DFT results

## ScRhCu2 (space group I4/mmm), (100) surface, 3.7 Å film
DFT-PBEsol results
workfunction: 3.5 eV

## Sb11 Sn1 (space group No. 156), neutral interstitial Sb, 48-atom cell, Sb-rich
revTPSS results
remark: doubtful: it includes the strain energy of another functional's geometry
defect formation energy: 1.8 eV

## As1 Cd1 Na1(110) slab (space group No. 216), 13.8 Å film
SCAN+rVV10 results
calculated band gap Eg: 0.3 eV

## Hf4Fe (space group I4/m), (100) surface, 11.5 Å film
DFT-r2SCAN results
workfunction: 3.7 eV